* NbW4Mo (P3m1): r2SCAN resistivity from phonons at 300 K (in the basal plane) 4.455 μΩ cm, resistivity from phonons at 300 K (along c) 4.642 μΩ cm, electron-phonon coupling constant λ 0.226, electrons' mean free path at 300 K 21.50 nm
* MoRu2Ni (P-6m2), at 3 GPa: r2SCAN resistivity from phonons at 300 K (in the basal plane) 25.07 μΩ cm, resistivity from phonons at 300 K (along c) 34.34 μΩ cm, electron-phonon coupling constant λ 0.852, electrons' mean free path at 300 K 2.427 nm
* tetragonal intermetallic CoGa₂ (P4/mmm, no. 123): r2SCAN resistivity from phonons at 300 K (in the basal plane) 7.732 μΩ cm, resistivity from phonons at 300 K (along c) 16.23 μΩ cm, electron-phonon coupling constant λ 0.360, electrons' mean free path at 300 K 12.45 nm
* hexagonal intermetallic WCu₃ (P6₃/mmc, no. 194), at the lattice parameters of WIr₃: r2SCAN resistivity from phonons at 300 K (in the basal plane) 90.54 μΩ cm, resistivity from phonons at 300 K (along c) 67.61 μΩ cm, electron-phonon coupling constant λ 0.490, electrons' mean free path at 300 K 2.596 nm